Relaxed structures from a DFT study of interstitial H in amorphous In-W oxide (In:W = 5:1)

They can include metastable forms and reference structures, such as a clean host or a free molecule. Learned potentials proposed many of the starting structures, and made any amorphous part.

A periodic cell (In50O105W10), relaxed in r2SCAN:
165
Lattice="13.1291 0 0 0 13.1291 0 0 0 13.1291" pbc="T T T"
O 8.094 5.897 0.136
O 10.758 6.68 0.052
In 9.383 8.309 0.298
In 3.579 9.527 0.356
O 3.264 1.162 0.533
O 0.328 12.047 0.451
In 9.197 11.657 0.933
O 5.379 5.136 1.149
W 12.752 3.713 1.282
O 12.94 5.473 1.265
O 5.505 9.449 1.268
O 3.195 11.366 1.347
O 12.14 1.479 1.39
In 12.255 7.506 1.443
In 9.933 1.694 1.499
O 1.47 3.219 1.491
O 10.853 3.778 1.54
O 6.006 1.95 1.566
O 8.032 0.284 1.708
O 7.993 7.995 1.806
In 7.144 6.08 1.985
O 2.428 8.704 2.15
O 10.723 8.709 2.101
O 7.951 10.514 2.236
In 3.311 0.787 2.517
W 6.676 9.238 2.536
O 10.64 12 2.469
In 5.469 3.646 2.65
In 12.596 12.925 2.623
O 2.277 5.873 2.73
In 1.865 10.897 2.805
W 6.706 0.583 2.94
O 5.152 12.867 2.869
O 7.562 4.319 2.959
O 1.582 13.019 3.097
O 6.076 7.498 3.173
O 0.16 7.767 3.228
O 12.979 3.571 3.323
O 3.653 2.626 3.423
W 1.988 7.47 3.466
In 11.019 10.154 3.517
O 13.009 10.978 3.526
O 9.702 1.974 3.555
In 1.954 3.875 3.56
O 6.546 2.027 4.009
O 5.928 10.096 3.98
O 4.885 4.86 4.171
O 7.576 12.747 4.29
In 11.525 2.744 4.521
O 11.789 0.566 4.627
O 3.525 7.549 4.553
O 8.233 8.769 4.638
O 2.115 9.743 4.573
In 8.246 3.316 4.691
In 9.678 0.159 5.021
In 5.446 6.712 4.971
O 9.668 11.113 4.99
In 7.508 10.815 5.128
O 1.229 6.828 5.181
O 10.299 6.917 5.223
O 7.605 6.161 5.407
O 10.138 4.064 5.482
O 11.898 9.278 5.466
In 4.548 3.414 5.641
O 2.472 4.026 5.633
In 0.531 10.546 5.645
In 12.424 7.28 5.834
W 8.774 7.578 5.834
In 3.727 9.441 5.853
O 8.799 1.74 6.039
O 1.709 12.543 5.983
O 4.221 1.303 6.092
O 4.093 11.554 6.084
O 12.806 2.524 6.177
O 5.502 8.504 6.222
O 6.582 3.436 6.272
In 13.075 0.51 6.447
O 12.229 5.264 6.417
In 2.711 6.107 6.567
O 4.785 5.588 6.733
O 12.353 11.698 6.725
W 3.331 13.046 6.795
In 10.561 10.606 6.858
O 9.497 8.757 7.106
O 7.248 10.644 7.135
W 10.678 4.727 7.222
O 2.748 8.104 7.202
In 1.134 3.358 7.324
In 6.837 5.316 7.358
O 9.638 12.598 7.359
O 1.932 1.357 7.625
O 7.678 7.296 7.571
In 7.579 2.113 7.655
O 8.757 4.304 7.69
O 1.306 10.199 7.665
O 0.116 7.722 7.823
O 1.567 5.198 7.982
O 10.393 6.311 8.007
In 6.363 8.987 8.01
O 6.719 0.436 8.441
O 11.268 3.557 8.429
O 3.801 12.709 8.482
O 12.528 0.454 8.562
W 1.469 8.56 8.637
In 7.975 11.896 8.639
O 11.076 10.386 8.832
In 10.527 0.703 8.929
O 6.423 4.047 8.962
In 12.904 11.325 8.958
In 9.255 7.842 9.14
O 3.367 9.414 9.284
O 8.915 2.076 9.42
In 1.216 1.06 9.644
O 0.795 3.115 9.62
O 3.674 4.52 9.597
O 4.782 2.12 9.793
O 2.228 7.206 9.781
O 8.295 9.801 9.807
In 8.605 4.152 9.884
O 6.045 8.343 9.892
O 6.239 11.259 9.885
O 1.414 12.164 9.852
O 8.295 6.206 9.989
O 0.541 9.367 10.036
In 1.662 5.16 10.083
In 3.234 11.213 10.127
In 5.611 0.217 10.24
O 9.352 12.494 10.191
W 5.105 3.782 10.306
In 12.032 3.52 10.571
O 12.804 5.529 10.571
In 4.094 7.921 10.614
O 10.5 8.334 10.718
In 10.219 10.54 10.764
O 11.252 1.518 10.91
O 5.076 5.975 11.138
O 10.231 4.369 11.156
W 6.774 9.978 11.243
O 12.074 11.604 11.152
O 6.93 4.033 11.337
O 3.964 12.702 11.31
In 11.973 7.133 11.415
In 9.052 1.108 11.475
In 7.035 6.444 11.545
O 6.978 0.971 11.634
O 1.192 1.102 11.808
O 5.039 9.795 11.777
O 4.595 3.359 12.117
O 2.226 4.708 12.131
O 7.587 8.447 12.07
In 0.236 10.297 12.14
O 2.303 10.521 12.055
In 12.249 0.318 12.432
O 7.474 11.12 12.372
O 3.504 7.645 12.633
In 2.321 2.713 12.684
O 12.766 3.355 12.655
O 12.977 8.382 12.803
O 10.005 10.193 12.829
In 2.417 12.58 12.817
In 6.608 2.597 12.855
In 3.915 5.627 12.924
O 10.125 0.174 13.067
O 8.787 2.689 13.116
In 9.742 4.693 13.113

A periodic cell (HIn50O105W10, charge +1), relaxed in r2SCAN:
166
Lattice="13.1291 0 0 0 13.1291 0 0 0 13.1291" pbc="T T T"
O 8.784 2.695 0.017
In 9.73 4.685 0.027
O 10.736 6.672 0.118
O 8.08 5.887 0.15
In 9.385 8.326 0.341
In 3.564 9.485 0.345
O 0.444 12.122 0.441
O 3.295 1.146 0.465
In 9.136 11.67 0.967
O 5.371 5.13 1.17
H 0.846 12.598 1.213
W 12.745 3.69 1.322
O 12.937 5.445 1.274
O 5.455 9.397 1.322
O 3.152 11.327 1.298
O 12.111 1.425 1.447
In 9.901 1.691 1.542
O 1.463 3.174 1.522
In 12.273 7.508 1.463
O 5.986 1.955 1.588
O 10.851 3.757 1.57
O 8.006 0.296 1.754
O 7.975 8.01 1.825
In 7.144 6.074 1.994
O 2.21 8.685 2.064
O 10.739 8.722 2.115
O 7.883 10.529 2.287
In 3.27 0.798 2.457
O 10.553 12.011 2.543
W 6.644 9.22 2.58
In 5.439 3.646 2.674
O 2.275 5.837 2.689
In 1.786 10.851 2.74
O 1.457 13.011 2.791
O 5.098 12.881 2.874
In 12.407 13.013 2.893
W 6.66 0.588 2.971
O 7.523 4.323 3
O 6.098 7.468 3.209
O 0.088 7.66 3.327
O 3.621 2.593 3.415
O 12.971 3.533 3.356
W 1.99 7.426 3.432
O 12.959 11.02 3.543
O 9.695 1.981 3.603
In 1.952 3.858 3.595
In 10.964 10.151 3.555
O 6.519 2.029 4.04
O 5.845 10.062 4.029
O 4.802 4.848 4.189
O 3.587 7.632 4.343
O 7.511 12.741 4.332
O 2.103 9.756 4.517
In 11.483 2.801 4.597
O 8.187 8.793 4.647
In 8.228 3.333 4.727
O 11.711 0.592 4.775
In 5.435 6.674 4.984
O 9.625 11.115 5.044
In 9.592 0.158 5.108
O 1.335 6.775 5.155
O 10.26 6.974 5.23
In 7.451 10.81 5.173
O 7.591 6.178 5.444
O 10.102 4.117 5.511
O 11.9 9.306 5.455
In 12.458 7.286 5.638
In 3.838 9.486 5.629
In 0.553 10.566 5.63
In 4.559 3.421 5.693
O 2.468 3.994 5.676
O 1.69 12.607 5.836
W 8.739 7.617 5.859
O 4.088 11.596 5.941
O 4.22 1.326 6.086
O 8.785 1.772 6.094
O 12.784 2.541 6.22
O 5.498 8.461 6.209
O 6.592 3.465 6.3
O 12.203 5.327 6.36
In 13.076 0.528 6.52
In 2.717 6.059 6.612
W 3.313 13.048 6.707
O 4.782 5.574 6.758
O 12.395 11.687 6.769
In 10.586 10.604 6.883
O 2.819 8.121 7.062
O 9.463 8.805 7.125
W 10.687 4.804 7.246
O 7.149 10.635 7.176
In 1.123 3.348 7.366
In 6.861 5.343 7.4
O 9.633 12.583 7.385
O 1.894 1.317 7.609
O 7.653 7.335 7.606
O 1.431 10.25 7.606
In 7.574 2.148 7.713
O 8.784 4.345 7.731
O 0.21 7.769 7.658
O 1.528 5.201 8.006
O 10.403 6.378 8.033
In 6.223 8.984 8.04
O 3.79 12.666 8.376
O 6.772 0.424 8.465
O 11.314 3.655 8.453
W 1.577 8.556 8.473
O 12.522 0.44 8.617
In 7.988 11.844 8.666
O 11.09 10.432 8.877
In 12.949 11.304 8.941
In 10.515 0.682 8.96
O 6.446 4.028 8.969
In 9.219 7.893 9.165
O 3.539 9.383 9.17
O 8.941 2.097 9.456
O 0.826 3.097 9.644
O 3.689 4.516 9.593
In 1.231 1.042 9.655
O 2.281 7.228 9.685
O 4.805 2.113 9.8
O 1.455 12.143 9.849
In 8.645 4.173 9.92
O 6.101 8.316 9.937
O 0.623 9.376 9.898
O 8.328 9.841 9.867
O 6.236 11.239 9.91
O 8.321 6.22 10.015
In 3.295 11.189 9.979
In 1.688 5.183 10.098
In 5.689 0.231 10.249
O 9.362 12.496 10.232
W 5.12 3.777 10.315
In 12.056 3.509 10.595
O 12.833 5.503 10.596
In 4.119 7.913 10.615
O 10.509 8.341 10.738
In 10.252 10.554 10.823
O 11.252 1.519 10.939
O 5.086 5.97 11.145
O 10.277 4.417 11.199
O 4.014 12.664 11.194
O 6.946 4.03 11.343
W 6.785 9.98 11.283
O 12.148 11.556 11.267
In 11.873 7.025 11.44
In 9.056 1.116 11.508
In 7.042 6.462 11.552
O 6.99 0.976 11.686
O 1.198 1.061 11.807
O 5.052 9.757 11.806
In 0.344 10.097 11.915
O 2.359 10.491 11.976
O 4.608 3.37 12.119
O 2.226 4.696 12.139
O 7.609 8.456 12.104
O 7.442 11.134 12.425
In 12.234 0.332 12.458
O 3.466 7.616 12.612
In 2.271 2.705 12.689
O 12.776 3.288 12.697
In 2.558 12.555 12.673
O 12.97 8.302 12.767
In 6.604 2.62 12.884
In 3.922 5.603 12.927
O 9.973 10.217 12.877
O 10.117 0.17 13.102

A periodic cell (HIn50O105W10, charge +1), relaxed in HSE06:
166
Lattice="13.1291 0 0 0 13.1291 0 0 0 13.1291" pbc="T T T"
O 8.76 2.647 0.014
In 9.658 4.675 0.037
O 7.987 5.826 0.145
O 10.676 6.691 0.075
In 3.604 9.566 0.346
In 9.332 8.323 0.374
O 3.305 1.16 0.475
O 0.494 12.238 0.462
In 9.188 11.638 0.97
O 5.263 5.139 1.222
H 0.901 12.71 1.224
W 12.71 3.673 1.313
O 12.872 5.425 1.272
O 5.474 9.403 1.343
O 3.146 11.378 1.291
In 12.229 7.487 1.426
O 12.091 1.439 1.491
In 9.889 1.687 1.527
O 1.428 3.186 1.503
O 10.816 3.749 1.546
O 6.06 1.941 1.573
O 8.026 0.238 1.762
O 7.966 7.943 1.853
In 7.077 6.037 1.986
O 2.381 8.706 2.121
O 10.732 8.705 2.116
O 7.94 10.449 2.245
In 3.287 0.778 2.453
O 10.606 11.947 2.523
In 5.428 3.601 2.649
W 6.67 9.2 2.576
O 2.258 5.867 2.679
In 1.832 10.883 2.762
O 5.119 12.868 2.84
O 1.481 13.026 2.838
In 12.42 12.987 2.877
W 6.679 0.553 2.954
O 7.508 4.305 3.006
O 6.092 7.464 3.221
O 0.15 7.74 3.201
O 3.604 2.602 3.338
O 12.948 3.534 3.35
W 1.98 7.454 3.413
In 1.94 3.856 3.533
O 12.996 11.01 3.526
O 9.685 1.966 3.586
In 11.014 10.116 3.553
O 6.513 1.978 4.032
O 5.942 10.052 4.025
O 4.89 4.807 4.188
O 7.518 12.698 4.31
In 11.473 2.741 4.539
O 3.514 7.551 4.466
O 2.116 9.777 4.526
In 8.162 3.268 4.701
O 11.707 0.578 4.753
O 8.222 8.728 4.798
In 5.435 6.674 4.977
O 9.654 11.101 5.036
In 9.588 0.132 5.114
O 1.228 6.809 5.138
O 10.352 7.02 5.144
In 7.504 10.771 5.202
O 10.068 4.04 5.522
O 7.672 6.139 5.513
O 11.938 9.315 5.458
O 2.424 4.004 5.6
In 0.558 10.582 5.623
In 4.522 3.457 5.708
In 3.773 9.463 5.711
In 12.437 7.304 5.757
O 1.657 12.626 5.849
W 8.857 7.55 5.944
O 4.147 1.335 6.004
O 8.743 1.742 6.048
O 4.032 11.595 5.958
O 5.443 8.456 6.223
O 12.675 2.568 6.26
O 6.511 3.391 6.41
In 13.048 0.554 6.517
O 12.167 5.326 6.512
In 2.685 6.093 6.522
O 4.73 5.568 6.685
O 12.398 11.707 6.734
W 3.284 13.072 6.677
In 10.608 10.62 6.882
O 2.777 8.12 7.111
W 10.612 4.726 7.178
O 9.566 8.791 7.172
O 7.191 10.575 7.191
In 1.093 3.378 7.316
In 6.85 5.319 7.351
O 9.627 12.576 7.379
O 1.863 1.359 7.578
O 7.657 7.359 7.643
O 1.385 10.215 7.606
In 7.608 2.058 7.726
O 10.022 6.324 7.68
O 0.186 7.741 7.749
O 8.614 4.161 7.835
O 1.614 5.186 7.98
In 6.252 8.925 8.024
O 3.79 12.748 8.344
O 6.826 0.304 8.399
O 11.157 3.726 8.527
W 1.565 8.536 8.527
O 12.51 0.442 8.596
In 8.02 11.764 8.694
O 11.11 10.57 8.877
In 12.995 11.314 8.899
In 10.517 0.6 8.996
O 6.144 5.05 9.217
In 9.203 7.911 9.184
O 3.46 9.407 9.238
O 8.956 2.022 9.5
O 5.521 2.396 9.462
In 1.192 1.08 9.627
O 0.735 3.113 9.575
O 3.528 4.222 9.749
O 2.279 7.212 9.713
O 1.464 12.188 9.799
In 8.732 4.158 9.95
O 6.066 8.309 9.938
O 0.632 9.39 9.914
O 8.341 9.821 9.892
O 6.25 11.229 9.943
In 3.308 11.259 9.947
In 1.661 5.163 10.089
In 5.724 0.306 10.155
O 8.595 6.237 10.201
W 5.179 3.936 10.294
O 9.375 12.446 10.261
In 12.057 3.48 10.622
O 12.823 5.493 10.619
O 10.662 8.384 10.57
In 4.103 7.942 10.656
In 10.309 10.534 10.83
O 11.291 1.467 10.947
O 4.02 12.796 11.092
O 7.037 4.007 11.286
O 10.298 4.304 11.277
O 5.019 5.996 11.317
W 6.787 9.971 11.29
O 12.184 11.532 11.337
In 11.857 7.025 11.438
In 9.063 1.077 11.517
In 7.038 6.429 11.465
O 7.001 0.9 11.667
O 1.26 1.123 11.764
O 5.059 9.758 11.824
In 0.387 10.073 11.913
O 4.689 3.256 12.021
O 2.374 10.583 11.971
O 7.597 8.425 12.084
O 2.251 4.709 12.179
O 7.44 11.09 12.441
In 12.245 0.317 12.459
O 3.37 7.711 12.627
In 2.579 12.621 12.622
In 2.339 2.732 12.693
O 12.756 3.268 12.709
In 6.599 2.557 12.811
O 12.961 8.297 12.758
O 9.958 10.171 12.86
In 3.823 5.731 13.037
O 10.135 0.154 13.114

A periodic cell (HIn50O105W10, charge +1), relaxed in r2SCAN:
166
Lattice="13.1291 0 0 0 13.1291 0 0 0 13.1291" pbc="T T T"
O 8.811 2.632 0.104
In 9.735 4.629 0.082
O 10.724 6.667 0.062
O 8.091 5.854 0.183
In 9.355 8.283 0.343
In 3.587 9.505 0.327
O 0.35 12.061 0.403
O 3.274 1.169 0.464
In 9.209 11.6 0.936
O 5.364 5.13 1.188
O 12.917 5.489 1.238
O 5.515 9.372 1.242
O 12.18 1.437 1.29
W 12.751 3.732 1.281
O 3.244 11.345 1.287
O 1.446 3.211 1.478
In 12.222 7.509 1.455
In 10.004 1.573 1.581
O 5.974 1.924 1.606
O 10.865 3.71 1.662
O 8.096 0.278 1.838
O 7.987 7.967 1.853
In 7.127 6.059 2.019
O 10.704 8.718 2.12
O 2.543 8.701 2.196
O 7.922 10.499 2.244
In 3.418 0.826 2.44
O 10.712 11.953 2.411
In 12.701 12.791 2.38
W 6.657 9.209 2.537
In 5.467 3.641 2.69
O 2.304 5.89 2.684
In 2.014 10.887 2.83
O 5.17 12.842 2.873
W 6.714 0.574 3.001
O 7.579 4.301 3.001
O 1.733 12.999 3.031
O 6.066 7.47 3.211
O 0.201 7.796 3.181
O 13.013 3.715 3.342
O 3.648 2.651 3.407
O 13.096 10.923 3.394
In 1.98 3.924 3.529
W 2.003 7.467 3.458
In 11.057 10.171 3.528
O 10.046 1.598 3.714
H 0.652 0.9 4.04
O 6.595 2.035 4.038
O 5.867 10.056 3.966
O 4.911 4.855 4.23
O 12.823 0.88 4.269
O 7.45 12.708 4.403
In 11.617 2.765 4.485
O 3.497 7.49 4.622
O 2.117 9.771 4.606
O 8.156 8.681 4.735
In 8.095 3.5 4.869
In 5.473 6.712 5.023
O 9.576 11.11 4.968
O 10.361 7.023 5.076
In 9.433 0.138 5.202
O 1.183 6.804 5.155
In 7.444 10.719 5.153
O 10.119 4.053 5.431
O 7.697 6.053 5.494
O 11.912 9.32 5.462
O 2.394 4.039 5.625
In 0.484 10.646 5.593
In 4.464 3.454 5.712
In 12.409 7.297 5.827
In 3.735 9.459 5.823
W 8.855 7.524 5.885
O 1.732 12.505 6.019
O 4.193 1.337 6.099
O 8.658 1.832 6.063
O 4.175 11.574 6.076
O 12.086 11.963 6.137
O 5.472 8.517 6.236
O 12.462 2.534 6.394
O 6.469 3.478 6.357
In 0.006 0.563 6.516
O 12.201 5.273 6.493
In 2.683 6.161 6.546
O 4.751 5.649 6.789
In 10.58 10.649 6.805
W 3.357 13.028 6.764
O 9.513 8.796 7.104
W 10.601 4.692 7.156
O 2.622 8.198 7.156
O 7.195 10.663 7.163
In 0.97 3.447 7.295
O 9.556 12.646 7.346
In 6.803 5.365 7.472
O 1.815 1.428 7.551
O 10.096 6.357 7.635
O 7.618 7.353 7.589
In 7.489 2.149 7.738
O 8.681 4.223 7.697
O 1.06 10.251 7.663
O 0.05 7.703 7.853
O 1.581 5.225 7.979
In 6.308 9.016 8.029
O 6.669 0.439 8.493
O 11.133 3.703 8.538
O 3.716 12.75 8.475
O 12.515 0.317 8.577
W 1.408 8.568 8.617
In 7.93 11.898 8.661
O 11.069 10.554 8.778
In 10.51 0.661 8.946
O 6.394 4.014 9.012
In 9.179 7.841 9.124
In 12.928 11.318 9.127
O 3.343 9.425 9.234
O 8.896 2.038 9.464
In 1.221 1.093 9.612
O 0.721 3.134 9.578
O 3.646 4.495 9.647
O 2.187 7.226 9.748
O 8.28 9.785 9.821
O 4.758 2.101 9.888
In 8.626 4.109 9.911
O 6.021 8.328 9.896
O 6.225 11.242 9.913
O 1.45 12.212 9.941
O 8.277 6.164 9.961
In 1.633 5.17 10.08
O 0.532 9.377 10.056
In 3.252 11.199 10.13
O 9.325 12.472 10.199
In 5.636 0.215 10.324
W 5.082 3.775 10.364
In 11.996 3.542 10.589
O 12.772 5.542 10.553
In 4.068 7.909 10.592
O 10.553 8.337 10.576
In 10.203 10.515 10.744
O 11.24 1.509 10.887
O 5.082 5.961 11.149
O 10.197 4.349 11.24
O 12.058 11.565 11.194
W 6.766 9.941 11.258
O 3.999 12.649 11.335
O 6.943 4.009 11.379
In 11.932 7.122 11.432
In 9.054 1.09 11.515
In 7.054 6.382 11.57
O 6.99 0.958 11.718
O 1.18 1.146 11.779
O 5.026 9.764 11.771
O 2.293 10.498 12.042
O 2.203 4.722 12.13
O 7.584 8.399 12.07
O 4.593 3.389 12.183
In 0.238 10.263 12.178
In 12.256 0.345 12.387
O 7.461 11.074 12.398
O 3.462 7.626 12.604
In 2.316 2.729 12.666
O 12.699 3.397 12.655
O 12.95 8.361 12.812
O 9.991 10.135 12.807
In 2.428 12.573 12.784
In 6.629 2.601 12.92
In 3.908 5.623 12.938
O 10.122 0.118 13.069

A periodic cell (HIn50O105W10, charge +1), relaxed in HSE06:
166
Lattice="13.1291 0 0 0 13.1291 0 0 0 13.1291" pbc="T T T"
O 10.699 6.684 0.038
O 8.822 2.612 0.095
In 9.726 4.617 0.065
O 8.066 5.793 0.2
In 3.586 9.498 0.312
In 9.358 8.307 0.353
O 0.351 12.075 0.393
O 3.254 1.165 0.475
In 9.236 11.6 0.93
O 5.319 5.187 1.23
O 12.88 5.474 1.246
O 12.174 1.431 1.287
W 12.731 3.724 1.272
O 5.497 9.35 1.26
O 3.22 11.31 1.281
In 12.214 7.499 1.437
O 1.417 3.211 1.468
In 10.007 1.574 1.573
O 6.002 1.956 1.605
O 10.851 3.7 1.642
O 7.984 7.951 1.83
O 8.101 0.289 1.853
In 7.12 6.056 2.027
O 10.718 8.715 2.116
O 2.558 8.678 2.217
O 7.933 10.473 2.175
In 3.408 0.848 2.447
O 10.742 11.914 2.385
In 12.705 12.789 2.373
W 6.671 9.206 2.515
In 5.455 3.659 2.673
O 2.288 5.88 2.715
In 2.023 10.888 2.844
O 5.168 12.88 2.844
W 6.714 0.588 2.997
O 7.567 4.313 3.02
O 1.747 12.994 3.026
O 0.214 7.784 3.146
O 6.108 7.484 3.232
O 12.994 3.692 3.331
O 3.632 2.681 3.369
O 13.111 10.931 3.396
In 1.949 3.913 3.527
W 1.995 7.459 3.459
In 11.087 10.162 3.517
O 10.096 1.548 3.706
O 5.934 10.071 3.94
H 0.67 0.834 4.048
O 6.593 2.03 4.032
O 4.965 4.841 4.249
O 12.844 0.851 4.271
O 7.439 12.702 4.385
In 11.626 2.734 4.485
O 3.478 7.487 4.633
O 2.121 9.793 4.618
O 8.185 8.675 4.784
In 8.054 3.534 4.888
In 5.452 6.728 5.014
O 9.59 11.128 4.962
O 10.367 7.023 5.095
In 9.404 0.149 5.194
O 1.167 6.838 5.163
In 7.473 10.717 5.153
O 10.116 4.019 5.443
O 11.916 9.324 5.449
O 7.713 6.049 5.521
O 2.397 4.042 5.609
In 0.486 10.645 5.601
In 4.459 3.469 5.715
In 12.406 7.312 5.85
W 8.874 7.511 5.917
In 3.705 9.458 5.857
O 8.624 1.842 6.024
O 1.727 12.515 6.037
O 4.157 1.345 6.087
O 4.151 11.581 6.083
O 5.456 8.539 6.225
O 12.113 11.946 6.179
O 12.501 2.534 6.372
O 6.447 3.464 6.392
In 0.004 0.56 6.525
O 12.169 5.298 6.508
In 2.667 6.172 6.547
O 4.739 5.668 6.769
In 10.577 10.656 6.796
W 3.348 13.036 6.765
W 10.585 4.691 7.141
O 9.531 8.787 7.125
O 2.633 8.194 7.182
O 7.217 10.664 7.157
In 0.996 3.43 7.297
O 9.545 12.668 7.333
In 6.787 5.368 7.453
O 1.806 1.427 7.569
O 10.038 6.34 7.608
O 7.615 7.351 7.602
In 7.518 2.135 7.73
O 8.66 4.204 7.706
O 1.06 10.237 7.666
O 0.07 7.704 7.861
O 1.608 5.198 7.979
In 6.33 9.014 7.999
O 6.688 0.448 8.504
O 11.124 3.722 8.518
O 3.717 12.759 8.463
O 12.5 0.327 8.573
W 1.411 8.57 8.638
In 7.927 11.903 8.658
O 11.06 10.606 8.765
In 10.504 0.636 8.953
O 6.373 4.138 9.05
In 9.172 7.842 9.138
In 12.927 11.316 9.113
O 3.295 9.437 9.27
O 8.908 2.037 9.463
In 1.179 1.103 9.617
O 0.696 3.139 9.577
O 3.629 4.466 9.712
O 2.189 7.221 9.747
O 8.283 9.773 9.823
O 4.85 2.123 9.908
In 8.614 4.114 9.903
O 5.992 8.363 9.859
O 6.247 11.249 9.919
O 1.433 12.227 9.909
O 8.328 6.175 10.015
In 1.622 5.169 10.084
O 0.526 9.373 10.053
In 3.221 11.224 10.121
O 9.324 12.466 10.192
In 5.654 0.208 10.336
W 5.097 3.795 10.39
O 10.594 8.354 10.522
In 11.984 3.546 10.582
O 12.772 5.545 10.582
In 4.07 7.92 10.589
In 10.208 10.511 10.728
O 11.249 1.497 10.887
O 10.183 4.31 11.236
O 5.105 5.975 11.167
W 6.768 9.928 11.244
O 12.063 11.552 11.193
O 3.995 12.653 11.32
O 6.959 3.984 11.382
In 11.921 7.133 11.426
In 9.069 1.088 11.51
In 7.074 6.367 11.591
O 7.014 0.93 11.723
O 1.186 1.153 11.774
O 5.04 9.748 11.775
O 2.284 10.516 12.039
O 2.219 4.708 12.137
O 7.585 8.386 12.053
O 4.621 3.402 12.203
In 0.24 10.268 12.176
In 12.258 0.34 12.385
O 7.447 11.048 12.381
O 3.452 7.63 12.586
In 2.313 2.726 12.675
O 12.673 3.402 12.658
O 12.926 8.374 12.806
O 9.976 10.136 12.785
In 2.438 12.57 12.792
In 6.651 2.57 12.906
In 3.911 5.632 12.928
O 10.124 0.116 13.069

A periodic cell (HIn50O105W10, charge +1), relaxed in r2SCAN:
166
Lattice="13.1291 0 0 0 13.1291 0 0 0 13.1291" pbc="T T T"
O 8.784 2.664 0.006
In 9.713 4.674 0.074
In 3.703 5.831 0.104
O 8.019 5.815 0.139
O 10.715 6.667 0.102
In 3.654 9.627 0.34
In 9.37 8.318 0.351
O 0.463 11.757 0.379
O 3.296 1.139 0.54
In 9.182 11.64 0.891
O 5.336 5.173 1.185
O 5.535 9.399 1.294
O 3.196 11.481 1.277
O 12.145 1.389 1.382
W 12.797 3.704 1.358
O 12.921 5.46 1.363
In 12.282 7.545 1.379
In 9.941 1.652 1.516
O 6.064 1.906 1.502
O 1.55 3.268 1.58
O 10.887 3.721 1.569
O 8.067 0.273 1.727
O 8.037 7.948 1.89
O 2.154 8.908 1.859
In 7.117 6.086 1.979
O 10.732 8.723 2.072
O 2.478 6.287 2.216
O 8.014 10.461 2.212
In 1.407 10.85 2.303
In 3.287 0.259 2.362
In 5.548 3.589 2.525
O 10.484 12.061 2.534
W 6.723 9.232 2.559
O 5.261 12.726 2.752
In 12.396 12.975 2.812
W 6.734 0.535 2.937
O 1.36 12.858 2.915
O 7.399 4.401 3.154
O 6.09 7.474 3.21
O 0.129 7.773 3.209
W 2.044 7.621 3.275
O 12.979 3.408 3.387
In 10.823 10.148 3.524
O 12.783 10.958 3.481
O 9.667 1.972 3.591
In 1.989 3.477 3.682
O 4.036 4.015 3.758
O 5.966 10.13 3.944
O 2.852 1.552 3.992
O 6.436 1.997 3.992
H 2.173 0.928 4.32
O 3.584 7.722 4.28
O 2.018 9.728 4.314
O 7.537 12.718 4.329
In 11.463 2.694 4.591
In 8.141 3.233 4.748
O 8.147 8.78 4.748
O 11.722 0.534 4.776
O 1.34 6.673 4.928
In 9.594 0.11 5.145
In 5.488 7.098 5.091
O 10.313 7.075 5.075
O 9.595 11.08 5.071
In 7.394 10.788 5.297
O 11.907 9.327 5.429
In 0.549 10.634 5.445
O 10.058 4.047 5.521
O 7.619 6.202 5.472
In 12.51 7.328 5.465
In 4.537 3.378 5.687
O 2.393 3.838 5.776
In 3.498 9.594 5.79
O 1.707 12.693 5.822
W 8.825 7.605 5.909
O 4.078 11.701 5.856
O 8.722 1.723 6.094
O 5.362 8.837 6.209
O 4.383 1.358 6.299
O 12.643 2.552 6.342
O 6.523 3.452 6.341
O 4.765 5.547 6.261
In 2.633 5.925 6.427
In 13.085 0.52 6.545
O 12.154 5.438 6.455
W 3.357 13.106 6.738
O 12.537 11.622 6.827
In 10.673 10.582 6.857
W 10.62 4.804 7.136
O 2.975 7.844 7.106
O 9.499 8.825 7.154
O 1.841 10.087 7.247
In 6.852 5.381 7.337
O 7.173 10.598 7.284
O 9.722 12.574 7.37
In 1.074 3.331 7.452
O 1.931 1.322 7.641
O 9.888 6.363 7.597
O 7.484 7.476 7.582
O 0.28 7.82 7.571
In 7.555 2.112 7.772
O 8.549 4.165 7.847
O 1.566 5.205 8.018
In 5.971 9.099 8.159
O 6.854 0.298 8.394
W 1.688 8.519 8.371
O 3.907 12.635 8.362
O 11.15 3.855 8.542
O 12.55 0.446 8.627
In 8.072 11.784 8.71
O 11.116 10.435 8.85
In 10.552 0.657 8.983
In 12.948 11.344 8.998
O 5.849 5.193 9.098
In 9.04 7.94 9.144
O 3.797 9.392 9.089
O 5.663 2.48 9.355
O 8.993 2.048 9.512
O 0.755 3.065 9.633
In 1.257 1.039 9.687
O 2.335 7.254 9.689
O 0.835 9.508 9.721
O 1.559 12.15 9.71
O 3.432 4.034 9.755
In 8.803 4.171 9.949
O 8.343 9.856 9.938
O 6.225 11.201 9.938
O 6.16 8.242 10.04
In 3.4 11.19 9.977
In 5.69 0.325 10.11
In 1.704 5.205 10.126
O 8.485 6.224 10.123
O 9.43 12.448 10.239
W 5.133 3.963 10.251
O 12.858 5.484 10.609
O 10.539 8.311 10.564
In 12.094 3.467 10.673
In 4.147 7.889 10.667
In 10.321 10.489 10.794
O 11.321 1.478 10.984
O 12.205 11.544 11.144
O 3.975 12.866 11.078
O 7.021 4.054 11.201
O 10.363 4.417 11.286
W 6.822 9.98 11.325
O 4.944 5.915 11.389
In 11.795 6.978 11.388
In 9.101 1.071 11.502
In 6.988 6.417 11.482
O 7.025 0.886 11.611
O 1.212 1.067 11.845
O 5.076 9.798 11.818
O 2.464 10.544 11.895
O 4.678 3.147 11.963
In 0.408 10.151 11.987
O 2.271 4.723 12.212
O 7.606 8.43 12.155
In 12.303 0.21 12.502
O 7.495 11.132 12.463
O 3.391 7.767 12.623
O 12.944 8.294 12.65
In 2.496 12.604 12.618
In 6.613 2.559 12.729
In 2.426 2.736 12.728
O 12.88 3.334 12.744
O 10.049 10.167 12.835
O 10.162 0.13 13.077
